Computed values

According to r2SCAN with semicore states, a Ga atom (bonded to 4 O at 1.83 to 1.91 Å) (the higher in coupling of 2 such) in amorphous InGaZnO4 quenched at 270 K/ps (defect-free quenched configuration #7) (remark: such values missed their lab check; a learned potential made the glass) has a C_Q (e²qQ/h) of ⁷¹Ga of 22.0 MHz.
At the HSE06 on r2SCAN geometries level, a Ga atom (bonded to 4 O at 1.82 to 1.94 Å) in amorphous Ga2O3 (defect-free, quenched sample 2) (remark: such values missed their lab check; a learned potential made the glass) shows a C_Q (e²qQ/h) of ⁷¹Ga of 23.7 MHz.
According to LAK on r2SCAN geometries, a Ga atom (bonded to 5 O at 1.89 to 2.09 Å) in amorphous Ga-Zn oxide (Ga:Zn = 5:1) (defect-free, quenched sample 2) (remark: such values missed their lab check; a learned potential made the glass) has a C_Q (e²qQ/h) of ⁷¹Ga of -18.9 MHz.